First-principles data

[r²SCAN] amorphous phase of InGaZnO4 (270 K/ps quench), Zn atom (bonded to 4 O; 2.58 Å from the defect) at interstitial H (charge -1; as a hydroxyl; nearest metals Ga at 2.5 Å, Zn at 2.6 Å, Zn at 2.7 Å, In at 2.7 Å and Zn at 2.8 Å) (remark: not checked against measurements; a learned potential made the glass; it may ionize in a larger cell; metals trap two of the electrons, and in HSE06 such forms are almost never as stable as charge +1; includes a lasting rearrangement of the glass; without the cell's charged background, about 0.2 eV higher per unit of positive charge; with the core hole its sign may differ): initial-state contribution to the Zn 1s binding energy shift from the average over Zn atoms in the defect-free film = -0.14 eV, Zn 1s binding energy shift in the initial-state approximation, relative to the same atom without the defect = -0.35 eV
[r²SCAN] a-In–Ga–Zn–O with cation ratio In:Ga:Zn = 1:3:2, Zn atom (bonded to 5 O; 3.85 Å from the defect) at an O vacancy holding one H (charge +1; as H on metal; the missing O was bonded to 1 In and 2 Ga; nearest metals Ga at 1.8 Å, In at 2.1 Å, Ga at 2.8 Å, Ga at 3.2 Å and Ga at 3.2 Å) (remark: not checked against measurements; a learned potential made the glass; without the cell's charged background, about 0.2 eV higher per unit of positive charge; with the core hole its sign may differ): initial-state contribution to the Zn 1s binding energy shift from the average over Zn atoms in the defect-free film = 0.20 eV, Zn 1s binding energy shift in the initial-state approximation, relative to the same atom without the defect = -0.17 eV
[r²SCAN] a-In–Ga–Zn–O with cation ratio In:Ga:Zn = 1:2:1, Zn atom (neighbours O at 1.84, 1.88 and 1.90 Å; nearest metal Zn at 3.02 Å; 2.11 Å from the defect) at an O vacancy (charge +2; the missing O was bonded to 2 Ga and 1 Zn; nearest metals Zn at 2.1 Å, Ga at 2.7 Å, Ga at 2.9 Å, Ga at 3.3 Å and Ga at 3.3 Å) (remark: not checked against measurements; a learned potential made the glass; includes a lasting rearrangement of the glass; without the cell's charged background, about 0.2 eV higher per unit of positive charge; with the core hole its sign may differ): initial-state contribution to the Zn 1s binding energy shift from the average over Zn atoms in the defect-free film = 0.60 eV, Zn 1s binding energy shift in the initial-state approximation, relative to the same atom without the defect = 0.76 eV
[r²SCAN] a-In–Ga–Zn–O with cation ratio In:Ga:Zn = 1:3:6, Zn atom (bonded to 4 O; 3.94 Å from the defect) at an O vacancy (charge 0; the missing O was bonded to 2 Ga and 1 Zn; nearest metals Ga at 1.3 Å, Ga at 1.3 Å, Zn at 3.0 Å, Zn at 3.0 Å and Zn at 3.5 Å) (remark: not checked against measurements; a learned potential made the glass; includes a lasting rearrangement of the glass; with the core hole its sign may differ): initial-state contribution to the Zn 1s binding energy shift from the average over Zn atoms in the defect-free film = -0.01 eV, Zn 1s binding energy shift in the initial-state approximation, relative to the same atom without the defect = 0.08 eV
[r²SCAN] amorphous In-Ga-Zn oxide (In:Ga:Zn = 1:1:4), Zn atom (bonded to 4 O; 3.83 Å from the defect) at an O vacancy (charge 0; the missing O was bonded to 1 Ga and 3 Zn; nearest metals Zn at 1.5 Å, Ga at 1.6 Å, Zn at 2.2 Å, Zn at 2.6 Å and Zn at 2.8 Å) (remark: not checked against measurements; a learned potential made the glass; includes a lasting rearrangement of the glass; with the core hole its sign may differ): initial-state contribution to the Zn 1s binding energy shift from the average over Zn atoms in the defect-free film = -0.03 eV, Zn 1s binding energy shift in the initial-state approximation, relative to the same atom without the defect = -0.06 eV
[r²SCAN] non-crystalline In-Zn oxide of metal composition In:Zn = 1:3, Zn atom (bonded to 4 O; to 5 O without the defect; 2.75 Å from the defect) at an O vacancy holding one H (charge -1; as H on metal; the missing O was bonded to 1 In and 3 Zn; nearest metals In at 1.4 Å, Zn at 1.8 Å, Zn at 2.1 Å, Zn at 2.7 Å and Zn at 3.3 Å) (remark: not checked against measurements; a learned potential made the glass; it may ionize in a larger cell; metals trap two of the electrons, and in HSE06 such forms are almost never as stable as charge +1; without the cell's charged background, about 0.2 eV higher per unit of positive charge; with the core hole its sign may differ): initial-state contribution to the Zn 1s binding energy shift from the average over Zn atoms in the defect-free film = 0.14 eV, Zn 1s binding energy shift in the initial-state approximation, relative to the same atom without the defect = 0.20 eV
[r²SCAN] a-In–Ga–Zn–O with cation ratio In:Ga:Zn = 2:1:1, Zn atom (bonded to 4 O; to 5 O without the defect; 2.22 Å from the defect) at an O vacancy (charge 0; the missing O was bonded to 2 In, 1 Ga and 1 Zn; nearest metals Ga at 1.7 Å, In at 2.0 Å, In at 2.2 Å, Zn at 2.2 Å and Zn at 3.1 Å) (remark: not checked against measurements; a learned potential made the glass; it may ionize in a larger cell; with the core hole its sign may differ): initial-state contribution to the Zn 1s binding energy shift from the average over Zn atoms in the defect-free film = 0.24 eV, Zn 1s binding energy shift in the initial-state approximation, relative to the same atom without the defect = 0.32 eV
[r²SCAN] non-crystalline Ga-Zn oxide of metal composition Ga:Zn = 1:2, Zn atom (bonded to 4 O; 3.41 Å from the defect) at an O vacancy (charge +2; the missing O was bonded to 2 Ga and 2 Zn; nearest metals Ga at 2.1 Å, Zn at 2.4 Å, Zn at 2.8 Å, Ga at 3.0 Å and Zn at 3.4 Å) (remark: not checked against measurements; a learned potential made the glass; includes a lasting rearrangement of the glass; without the cell's charged background, about 0.2 eV higher per unit of positive charge; with the core hole its sign may differ): initial-state contribution to the Zn 1s binding energy shift from the average over Zn atoms in the defect-free film = 0.50 eV, Zn 1s binding energy shift in the initial-state approximation, relative to the same atom without the defect = 0.46 eV
[r²SCAN] amorphous In-Ga-Zn oxide (In:Ga:Zn = 2:2:1), Zn atom (bonded to 4 O; to 3 O without the defect; 2.39 Å from the defect) at interstitial H (charge +1; as a hydroxyl; nearest metals Zn at 2.4 Å, In at 2.4 Å, Zn at 2.6 Å, Ga at 2.7 Å and Zn at 2.9 Å) (remark: not checked against measurements; a learned potential made the glass; without the cell's charged background, about 0.2 eV higher per unit of positive charge; with the core hole its sign may differ): initial-state contribution to the Zn 1s binding energy shift from the average over Zn atoms in the defect-free film = 0.38 eV, Zn 1s binding energy shift in the initial-state approximation, relative to the same atom without the defect = -0.09 eV
[r²SCAN] a-In–Ga–Zn–O with cation ratio In:Ga:Zn = 2:1:3, Zn atom (neighbours O at 1.89, 1.90, 2.02 and 2.02 Å; nearest metal Ga at 2.88 Å; 2.48 Å from the defect) at interstitial H (charge +1; as a hydroxyl; nearest metals Zn at 2.5 Å, Zn at 2.5 Å, In at 2.7 Å, Zn at 2.7 Å and In at 3.0 Å) (remark: not checked against measurements; a learned potential made the glass; without the cell's charged background, about 0.2 eV higher per unit of positive charge; with the core hole its sign may differ): initial-state contribution to the Zn 1s binding energy shift from the average over Zn atoms in the defect-free film = 0.25 eV, Zn 1s binding energy shift in the initial-state approximation, relative to the same atom without the defect = 0.38 eV
[r²SCAN] a-In–Ga–Zn–O with cation ratio In:Ga:Zn = 1:1:2, Zn atom (neighbours O at 1.88, 1.88 and 2.09 Å; H at 1.72 Å; nearest metal In at 2.90 Å; 1.72 Å from the defect) at an O vacancy holding two H (charge +2; as one H on metal and a hydroxyl; the missing O was bonded to 3 In and 1 Zn; nearest metals Zn at 1.9 Å, In at 2.0 Å, In at 2.3 Å, In at 2.9 Å and Zn at 3.7 Å) (remark: not checked against measurements; a learned potential made the glass; without the cell's charged background, about 0.2 eV higher per unit of positive charge; with the core hole its sign may differ): initial-state contribution to the Zn 1s binding energy shift from the average over Zn atoms in the defect-free film = 1.05 eV, Zn 1s binding energy shift in the initial-state approximation, relative to the same atom without the defect = 0.98 eV
[r²SCAN] non-crystalline In-Zn oxide of metal composition In:Zn = 1:1, Zn atom (bonded to 4 O; 3.97 Å from the defect) at interstitial H (charge -1; as H on metal; nearest metals In at 2.0 Å, In at 2.0 Å, Zn at 2.8 Å, In at 2.9 Å and In at 3.8 Å) (remark: not checked against measurements; a learned potential made the glass; usually not the lowest form at this charge; without the cell's charged background, about 0.2 eV higher per unit of positive charge; with the core hole its sign may differ): initial-state contribution to the Zn 1s binding energy shift from the average over Zn atoms in the defect-free film = 0.26 eV, Zn 1s binding energy shift in the initial-state approximation, relative to the same atom without the defect = 0.07 eV